Pd substituting for Ge at an undissociated screw dislocation in germanium (Ge) (Fd-3m) (Burgers vector 1/2⟨110⟩, line along ⟨110⟩, core structure: glide set, reconstructed with a double period, one defect per 16.1 Å of line) was studied in dielectric-dependent r2SCAN hybrid on r2SCAN geometries (remark: the same calculation in r2SCAN missed its lab check in Si; an electronic state is unsure), where its E_b to the dislocation (q = 0, E_b > 0 attractive) equals 1.43 eV.
An O atom (bonded to 2 In and 1 Zn at 1.94 to 2.18 Å) in amorphous indium gallium zinc oxide with an atomic ratio of In:Ga:Zn = 5:1:6 (pristine, quenched model 5) was studied in r²SCAN (remark: such values missed their lab check; a learned potential made the glass), where its nuclear quadrupole coupling constant C_Q of ¹⁷O equals 3.07 MHz and its electric-field-gradient (EFG) asymmetry η equals 0.83.
The reaction Ge2H5* → GeH2* + GeH3* (decomposition of an adsorbed fragment; the group's GeH3 moves to a surface Ge atom that is three or more bonds from its site, and its Ge atom bonds to a surface Ge atom that is bonded to its site) at the two atoms of one dimer (Ge-Ge2H5 and Ge-H) on otherwise clean Si(001)-(2×1) with a Ge top layer (2.36 nm² surface cell) was studied in HSE06-D3(BJ)//r2SCAN+rVV10 (remark: not checked against measurements; other bonds change too; the reference surface relaxed to a lower form), where its Δ_rE equals -0.66 eV.
Sb on S's site in Zn4SeS3 (P-43m) (an ordered alloy) was studied in r²SCAN (remark: this charge state isn't settled), where its d_NN(Sb–S) at q = +5 equals 2.51 Å, its Sb displacement from the ideal lattice site, charge state +5 equals 1.86 Å, its d_NN(Sb–Zn) at q = 0 equals 2.52 Å and its Sb displacement from the ideal lattice site, charge state 0 equals 0.04 Å.
Within HSE06 on r2SCAN geometries, CdTe:Al (F-43m, N_Al = 4.5×10²⁰ cm⁻³, 3.12% of Cd sites) (ordered neutral dopants, r2SCAN+rVV10 lattice parameters of the pristine host, spin-orbit coupling neglected) (remark: not checked against measurements) is found to have an Ω_cell × rms electron–dopant matrix element M_kk′ for k and k′ 0.48 Å⁻¹ apart at 1.21 eV from the band edge of 92 eV Å³.
An ordered monolayer of the thiol C10H5F17S (R-SH → RS* + ½ H2, R = 1H,1H,2H,2H-perfluorodecyl) on bare Nb(110) was studied in r2SCAN+rVV10 on rev-vdW-DF2 geometries (remark: this kind of calculation missed its lab check), where its grafting density giving the lowest per-molecule energy (of 2.61, 3.26 and 3.72) equals 3.26 molecules/nm².
Within HSE, substitutional carbon on the oxygen site next to substitutional tin on the hafnium site (C_O–Sn_Hf) in monoclinic hafnium oxide (ground-state configuration in each charge state) (remark: not checked against measurements) is found to have an algebraically smallest eigenvalue of P_ij, the elastic dipole tensor, in the +4 charge state with E_F at the valence-band edge (positive if the crystal expands) of 5.7 eV, a second-largest principal value of the elastic dipole tensor P_ij at q = +4 with the Fermi level at the valence band edge (positive sign for expansion) of 25.8 eV and a highest principal component of the elastic dipole tensor, P_max (charge state +4, Fermi level at the valence band maximum, positive for expansion of the host) of 28.1 eV.
Within r²SCAN, a metal with a share of the trapped electrons at an O vacancy holding one H (charge -1; with two electrons trapped on metals) in amorphous indium gallium zinc oxide with an atomic ratio of In:Ga:Zn = 3:1:2 (remark: such values missed their lab check; a learned potential made the glass; most sites may ionize in a larger cell; some sites aren't minima in HSE06; most sites are probably less stable than at charge +1) is found to have a ⁷¹Ga QCC magnitude (C_Q), avg. of 6 sites where the metal is Ga of 17.3 MHz, a magnitude of the weakest ⁷¹Ga NMR quadrupolar coupling C_Q among 6 such Ga sites of 12.9 MHz, a maximum absolute ⁷¹Ga quadrupolar coupling constant C_Q among 6 sites where that atom is Ga of 22.2 MHz and a 1σ spread in the absolute ⁷¹Ga quadrupole coupling constant C_Q across 6 sites where the atom is Ga of 3.0 MHz.
Within r2SCAN+rVV10, the reaction Si-N + HBr → Si-Br + H-N of one molecule with one Si-N bond in a-Si4O5N2 (before reaction with the molecule nearby, attacked Si[3O, 1N] on a representative 1.73 Å bond, leaving N[3Si] at 111° and 117° to the bond) (remark: a learned potential made the glass) is found to have a Bader charge on the attacked Si atom of 3.23 e, a leaving N Bader charge of -2.32 e, a Bader charge on the Br atom of the molecule of -0.20 e and a net atomic charge of the transferred H from Bader analysis of 0.22 e.
Within ωB97M-V//r2SCAN+rVV10, the reaction Mg (adatom) + In (top layer) → Mg (top layer) + In (adatom) (incorporation of an adatom) on InP(110) surface without adsorbates (1.47 nm² surface cell) (remark: not checked against measurements) is found to have an incorporation energy E_inc, negative for favourable incorporation of -0.74 eV.
Substitutional germanium on the lanthanum site next to substitutional silicon on the lanthanum site (Ge_La–Si_La) in A-lanthanum oxide (charge +1, spin 1/2, about C1 symmetry, nucleus: Ge with 3 O at 1.80 to 1.87 Å, part of the defect and with the most spin) was studied in r2SCAN on HSE06 geometries (remark: this charge is never the stable one), where its ⁷³Ge quadrupolar coupling constant equals -26.7 MHz and its Voronoi atomic spin population ρ equals 0.480 electrons.
Within r²SCAN, (Mg, Mo)-codoped w-GaN with Mg on 37.5% and Mo on 12.5% of cation sites (unstressed, disorder represented by a single Ga24Mg18Mo6N48 quasirandom cell) (remark: not checked against measurements) is found to have a unit-cell parameter a of 3.299 Å and a unit-cell parameter c of 5.213 Å.
A surface Co atom (bonded to 9 Co, and to O of the adsorbate; 0.1 Å above the adsorbate-free surface's top heavy atom; one of 2 alike) beside intact adsorbed EtCOOH on clean Co(0001) surface (at a coverage of 1.19/nm²) was studied in r2SCAN on r2SCAN+rVV10 geometries, where its initial-state Bader charge of Co (no core hole) equals 0.12 e, its net Bader charge of the core-ionized cobalt atom, core-hole charge included equals 0.01 e, its ground-state local spin moment of Co equals 1.90 μ_B and its site-resolved Co spin moment after core-hole creation equals 0.55 μ_B.
Within r2SCAN+rVV10, the band of the rock of CH3 bonded to C (the highest in wavenumber of 3 such; one mode per cell) at the reacting site after the step AlMe2(OiPr) → AlMe(OiPr)* + Me* on clean Mo(110) surface (cell area 1.1 nm²) (remark: such values missed their lab check in r2SCAN+rVV10; the product may have lower forms) is found to have a harm. freq. of 1183 1/cm and a harmonic frequency ω of the deuterated analog (D for H) of 1011 1/cm.
Within r²SCAN, P at an Ru site in a-Ru70Ta30 (mean of the per-site values) (remark: not checked against measurements; a learned potential made the glass) is found to have a formation energy of the substitutional atom, bulk P and Ru references of -1.33 eV.
one extra Ni atom in porous carbon-doped silicon oxide (SiCOH) with two methyl groups for each three Si (mean over the most stable site of each cell) was studied in PBEsol on r2SCAN geometries (remark: not checked against measurements; the glass is a bond-switching model; an electronic state is unsure), where its trap level E_t − E_v (-/0) equals 5.33 eV.
Within r²SCAN, a Zn atom (bonded to 4 O; 3.20 Å from the defect) at an O vacancy with one H 2.5 Å away (charge -1; as H on metal; the missing O was bonded to 2 Ga and 1 Zn; the metals nearest to the vacant site are Ga at 1.4 Å, Zn at 1.6 Å, Ga at 2.9 Å, Ga at 3.4 Å and Zn at 3.4 Å) in amorphous indium gallium zinc oxide with an atomic ratio of In:Ga:Zn = 2:3:1 (remark: such values missed their lab check; a learned potential made the glass; metals trap two of the electrons, and in HSE06 such forms are almost never as stable as charge +1) is found to have a ⁶⁷Zn NMR quadrupolar coupling parameter C_Q of -35.1 MHz and an electric-field-gradient (EFG) asymmetry η of 0.69.
Substitutional germanium on the silicon site next to fluorine in an interstitial position (Ge_Si–F_i) in 4H-silicon carbide (P6_3mc) (4H polytype, charge -1, on the Si site with 4 C at 1.88 to 1.89 Å, atom: F with 3 Si at 1.87 Å and 6 C at 2.27 to 2.30 Å, part of the defect) was studied in PBEsol ΔSCF on r2SCAN geometries (remark: such values missed their lab check, which had only other elements), where its ΔE_B(F 1s) relative to F_C (q = +1) equals -2.56 eV.
Within r²SCAN, copper dialuminide (CuAl2) (I4/mcm) (C16 structure, uniaxial tension along [100], all other stress components relaxed) is found to have a shortest Al–Al bond length at peak stress among bonds present in the unstrained crystal of 2.8 Å, a d_max(Al–Al) at peak stress over the neighbour pairs of the undeformed lattice of 3.28 Å, a shortest Cu–Al bond length at peak stress among bonds present in the unstrained crystal of 2.59 Å, a d_max(Cu–Al) at peak stress over pairs that are neighbors at zero strain of 2.64 Å, a shortest Cu–Cu bond length at peak stress among bonds present in the unstrained crystal of 2.38 Å and a d_max(Cu–Cu) at peak stress over the neighbour pairs of the undeformed lattice of 2.38 Å.
Within HSE, substitutional boron on the magnesium site next to substitutional sodium on the magnesium site (B_Mg–Na_Mg) in magnesium oxide (MgO) (charge +1, spin 1/2, about C1 symmetry, nucleus: O with 5 Mg at 2.02 to 2.06 Å, 3.14 Å from the atom with the most spin) is found to have an atomic p spin population ρ_p (PAW sphere) of 0.019 electrons.
Within HSE, a near-interface V_As in a pseudomorphic In0.5Ga0.5P/GaAs(001) heterostructure (distance from interface 1 into GaAs = 7.7 Å, 4 bonds to Ga) (remark: one site in one model) is found to have a net magnetic moment (spin only) in charge state 0 of 1 μ_B, a minimum gallium–gallium separation across the vacancy in the 0 charge state of 2.89 Å and a Hirshfeld spin population of the most spin-polarized atom, Ga, charge state 0 of 0.32 μ_B.
Nb on Pd's site in free-standing monolayer PdSe2 (pentagonal) was studied in HSE (remark: such sites, shapes and spins missed their lab check), where its total magnetic moment (spin only) in charge state -1 equals 2 μ_B, its minimum Nb–Se distance for defect charge -1 equals 2.37 Å, its Bader partial charge on the Nb atom, cell charge -1 equals 1.54 e, its total magnetic moment (spin only) in charge state -2 equals 1 μ_B, its minimum Nb–Se distance for defect charge -2 equals 2.36 Å and its Bader partial charge on the Nb atom, cell charge -2 equals 1.61 e.
Within B3LYP-D4/C-PCM, the third intermediate in the aqueous cleavage of the Si-H bond of SiH2(NH2)-H (a cluster model of hydrogen-rich nitride or polysilazane) by OH⁻ (3 further explicit waters, etchant at 1 mol/L, associative path; at this point: adduct) is found to have an interatomic distance r(Si-H) for the bond to the departing group of 1.552 Å.
Within ωB97M-V//ωB97X-D3(BJ), gaseous MnCp(CO)2(PH3) (name: dicarbonyl(cyclopentadienyl)(phosphine)manganese) (remark: not checked against measurements) is found to have a VDE (fragmented anion, loosely held together) of 1.65 eV.